Simulation summary

SnF4(001), reaction Sn(acac)3* + F* → Sn vacancy + SnF(acac)3(g) at a top Sn atom (originally bonded to 6 F), surface unit cell of 1.65 nm²
functional: RPBE//r2SCAN+rVV10
remark: not checked against measurements; a state may be metastable; crowded by its periodic images
E_des(etch product): 0.30 eV

gas-phase reaction Zr(CH3)2Cp2 → Zr(CH3)Cp2 + CH3
functional: RPBE//PBE0-D3(BJ)
remark: not checked against measurements
ΔH_rxn at 298 K: 217.0 kJ/mol

clean (0001) facet of Ru, reaction CoCp(CO)2 → Co(C5H5)(CO)* + CO* (CoCp(CO)2 = dicarbonyl(cyclopentadienyl)cobalt) at a full inhibitor layer of (dimethylamino)trimethylsilane (bound by SiMe3(NMe2) → SiC5H14N* + ½ H2; 1.9 per nm²), 1.57 nm² surface unit cell
functional: optB88-vdW//r2SCAN+rVV10
remark: not checked against measurements; the inhibitors move aside, over an unknown barrier
reaction energy to the adsorbed products, relative to the separated reactants: -2.31 eV

W(C6H6) + C6H6 dissociation channel of the isolated W(C6H6)2 molecule
functional: B2GP-PLYP-D3(BJ)//ωB97X-D3(BJ)
remark: not checked against measurements; a ground state's spin is unsure
bond dissociation energy at 0 K: 4.48 eV

reaction of SiH2I2 with N2H4 to form SiH2INHNH2 and HI in the gas phase
functional: PW6B95-D3(BJ)//ωB97X-D3(BJ)
heat of reaction ΔH at 298 K: 14.6 kJ/mol

the gas-phase dissociation AsH2Br → AsHBr + H
functional: B2GP-PLYP-D3(BJ)//ωB97X-D3(BJ)
remark: not checked against measurements
bond dissociation energy at 0 K: 2.84 eV

TiNI* dissociation into TiI* and N* on the N/Ti-terminated TiN(100) surface
functional: optB88-vdW//rev-vdW-DF2
remark: the same calculation in rev-vdW-DF2 missed its lab check
forward activation barrier from the adsorbed reactant: 3.19 eV

clean InP(001) with the (2×4) mixed-dimer reconstruction, reaction H2S(g) → SH* + H* (dissociative adsorption; SH goes to the In atom and H to the P atom) at the two atoms of one dimer (bare In and bare P), surface cell area 2.77 nm²
functional: RPBE//r2SCAN+rVV10
remark: r2SCAN+rVV10 missed its lab check on barriers
E_a (relative to the adsorbed state): 0.21 eV
relative energy of the transition state (zero = separated reactants): 0.15 eV
activation energy of the reverse reaction: 0.92 eV

N DB (backed by 2 Ga + 1 Al) near the Al2O3/Al0.25Ga0.75N(0001) interface, 1.1 Å into the Al0.25Ga0.75N from interface 2, the N face, (000-1), of Al0.25Ga0.75N against Al2O3, total charge 0, reaction: N• + H2 → N-H + H
functional: HISS
remark: one path at one site in one model; a doubtful saddle; no saddle lies above both ends; not checked against measurements
reverse reaction barrier: 0.52 eV

hexagonal MoNiP2 [P6_3/mmc], cell and coordinates from the r²SCAN meta-GGA
functional: LAK + Boltzmann transport with a constant mean free path
remark: the same calculation in r2SCAN missed its lab check; the mean Hall coefficient's sign depends on the scattering that is assumed
ordinary Hall effect (OHE) coefficient in a weak a-axis magnetic field at 295 K (negative for electrons): 2.87 ×10⁻¹⁰ m³/C
295 K low-field ordinary Hall coefficient (B along c, electrons negative, holes positive): -11.1 ×10⁻¹⁰ m³/C
ordinary ⟨R_H⟩ (295 K, B → 0, orientation average): -1.78 ×10⁻¹⁰ m³/C

gaseous Al(CF3), name: (trifluoromethyl)aluminium
functional: ωB97M-V without VV10//ωB97X-D3(BJ)
remark: not checked against measurements
rotationally averaged electronic polarisability in the static limit: 8.20 Å^3

a-InGaZnO4 at a low density of 5.53 g/cm³, O atom (bonded to 2 Ga; 3.89 Å from the defect) at interstitial H (charge -1; as H on metal; nearest metals Zn at 1.7 Å, In at 1.9 Å, Ga at 3.1 Å, Ga at 3.4 Å and Zn at 3.4 Å)
functional: DFT-r2SCAN
remark: not checked against measurements; a learned potential made the glass; usually not the lowest form at this charge; without the cell's charged background, about 0.2 eV higher per unit of positive charge; with the core hole its sign may differ
O 1s binding energy shift in the initial-state approximation, relative to the O mean in the pristine film: -0.66 eV
defect-induced initial-state shift in the O 1s binding energy of the same atom: 0.08 eV

gas-phase reaction ReCl5 → ReCl4 + Cl
functional: PBE0-D3(BJ)
reactant Re-Cl distance to the leaving group: 2.298 angstrom
total Wiberg-Mayer bond order to the leaving ligand: 0.79
reciprocal of the compliance constant of the bond that breaks: 221 N/m
Bader fragment charge of the leaving ligand before dissociation: -0.47 e
D_e (frozen fragment geometries): 373 kJ/mol

Cu [Fm-3m], cleavage through a sheet of interstitial H in the (110) plane, 2.77 H per nm² or 1 per 4 primitive cells of the plane, neutral cell, cut between atomic planes 1.26 Å apart
functional: DFT-r2SCAN
traction at a rigid opening displacement of 2.2 Å: 5.89 GPa

an extra Sn atom in fluorosilicate glass (SiOF) with 7% F, charge +2, Fermi level at mid-gap, mean over cells' lowest sites
functional: DFT-r2SCAN
remark: not checked against measurements; the glass is a bond-switching model
formation energy with μ_Sn = E(bulk Sn): 3.09 eV
E_sol vs. isolated Sn atom: -0.04 eV

clean (110) facet of Mo, reaction Mo(CO)6 → Mo(CO)5* + CO* at a full inhibitor layer of butanal (bound by butanal → C4H7O* + ½ H2; 5.9 per nm²), less one molecule per cell,, supercell area 1.54 nm², p_gas = 10 Pa
functional: transition-state theory on optB88-vdW//r2SCAN+rVV10
remark: not checked against measurements; with estimated vibrations
Arrhenius activation energy for reaction from the adsorbed state (250 °C): 1.73 eV
base-10 logarithm of the unimolecular rate constant from the adsorbed state in s⁻¹ at 250 °C: -7.7
log10 of the backward rate constant (s⁻¹) at 250 °C: -6.0
log10 of the reactive sticking probability at 250 °C: -19.9

a-InGaZnO (In:Ga:Zn = 1:3:2), Ga atom (bonded to 4 O; 3.63 Å from the defect) at an O vacancy (charge 0; the missing O was bonded to 1 In, 1 Ga and 2 Zn; nearest metals Ga at 1.4 Å, Zn at 1.4 Å, In at 2.5 Å, Zn at 2.7 Å and Zn at 3.4 Å)
functional: LAK on r2SCAN geometries
remark: such values missed their lab check; a learned potential made the glass; the sign means little, as η is near 1
⁷¹Ga quadrupolar coupling constant C_Q: 12.8 MHz

bare Si(100) p(2×2) surface with tilted dimers, C atom (bonded to O and Co; one of 2 alike) of intact adsorbed CoCp(CO)2, adsorbed at an areal density of 0.85/nm²
functional: r2SCAN+rVV10
remark: partly dissociated, with a bond stretched by over 18%
C–O bond length: 1.14 angstrom
C–Co bond length: 1.75 angstrom
height along the surface normal, measured from the adsorbate-free slab's topmost heavy atom: 2.1 angstrom

the gas-phase dissociative electron attachment e⁻ + SrCl2 → SrCl⁻ + Cl
functional: PBE0-D3(BJ)//ωB97X-D3(BJ)
remark: not checked against measurements
reaction threshold energy from thermochemistry at 0 K: 3.69 eV

CH3I(a) → CH3(a) + I(a) on the W(110) facet
functional: rev-vdW-DF2
remark: not checked against measurements
reaction energy with each species adsorbed separately: -2.19 eV

a-InGaZnO (In:Ga:Zn = 2:1:1), Zn atom (bonded to 4 O at 1.90 to 2.16 Å), non-defective cell, melt-quench realization 5
functional: DFT-r2SCAN
remark: such values missed their lab check; a learned potential made the glass
zinc-67 quadrupolar coupling C_Q: -26.2 MHz
asymmetry parameter of the nuclear quadrupole interaction: 0.69

α-cristobalite SiO2(101) with 4.9 single silanols per nm², intact adsorbed butanal, coverage 0.61 per nm²
functional: r2SCAN on r2SCAN+rVV10 geometries
remark: at best metastable, as a reacted form is lower
ΔE_vac (adsorbate-covered minus adsorbate-free surface): -0.46 eV

bare, unpassivated (0001) surface of the α polymorph of Al2O3, surface O atom (bonded to 5 Al; 2.2 Å below the adsorbate-free surface's top heavy atom; one of 2 alike) beside reacted SiH2 (split into Si (on O) and 2 × H (on Al)), adsorbed at an areal density of 0.73/nm²
functional: HSE06 ΔSCF on r2SCAN+rVV10 geometries
remark: its lab check passed, but had no case like this; other products may be lower
E_B(O 1s) (adsorbate-free surface E_vac = 0, calibrated to one experimental line): 535.61 eV
O 1s chemical shift referenced to the substrate's own O 1s line: 0.37 eV

oxygen adatom layer on the Al3Sc(111) surface exposing both aluminum and scandium, 1.16 nm² surface supercell
functional: rev-vdW-DF2
surface work function at 0.9 adsorbates/nm²: 4.43 eV
layer-averaged Bader charge of the adsorbates at a surface density of 0.9 nm⁻²: -1.65 e
surface work function at 13.8 adsorbates/nm²: 5.31 eV